Simulation summary

crystal; method; width of the clear window above the lowest plasmon [eV]; width of the hyperbolic range of photon energy [eV]; chroma C*; lightness L*; redness a*; yellowness b*
1T-tantalum carbosulfide; DFT (r2SCAN); 0.00; 1.14; 10; 59; -2; -9